First-principles data

We ran r²SCAN on Li replacing Cd in cubic CdCl₃Fr (Pm3̄m) (1 in 8) and found that its largest local magnetic moment (spin contribution) is 0.047 Bohr magnetons.
We ran PBEsol+U on KNdS2 (R-3m) and found that its largest local magnetic moment (spin contribution) is 2.961 Bohr magnetons.
We ran r2SCAN+rVV10 on rhombohedral MnNa₂O₆Te (R3) and found that its largest local magnetic moment (spin contribution) is 2.632 Bohr magnetons.
When Re replacing Te in alpha-O₂Te (P4₁2₁2) (1 in 8) is calculated with B3LYP (remark: doubtful: the result may have an error that comes from the set-up or the analysis), the largest local magnetic moment (spin contribution) is 1.676 Bohr magnetons.
When Mg2IrInO6 (R3) is calculated with DFT-LDA (remark: not the ground state; doubtful: the moment doesn't fit the electron count, so bands are partly filled on this k-mesh), the largest local magnetic moment (spin contribution) is 1.029 Bohr magnetons.
When cubic F₆FeLa(0 0 1) (Fm3̄m) (12.8 Å film) is calculated with GGA-PBEsol, the largest local magnetic moment (spin contribution) is 4.054 Bohr magnetons.
When Cr3S4-type Co₃Se₄ is calculated with HSE, the largest local magnetic moment (spin contribution) is 2.520 Bohr magnetons.
We ran GGA-PBEsol on monoclinic NdS₆Y₃ (P2₁/m) and found that its largest local magnetic moment (spin contribution) is 3.051 Bohr magnetons.
When monoclinic AgCoCu(1 1 0) (C2/m) (10.1 Å film) is calculated with HSE (remark: doubtful: the cells may be in different spin or electronic states, so their differences needn't come from the stated change), the largest local magnetic moment (spin contribution) is 2.065 Bohr magnetons.
Experimentally, BiFeO3 (R3c) has an ordered moment of 3.75 μB (for Fe). We ran HLE17 on BiFeO3 (R-3) and found that its largest local magnetic moment (spin contribution) is 4.018 Bohr magnetons.
When cubic CrCs₂F₆Na(1 1 0) (Fm3̄m) (9.2 Å film) is calculated with r2SCAN+rVV10, the largest local magnetic moment (spin contribution) is 2.550 Bohr magnetons.
We ran HSE on scheelite-type KO₄Ru(0 0 1) (12.6 Å film) and found that its largest local magnetic moment (spin contribution) is 0.446 Bohr magnetons.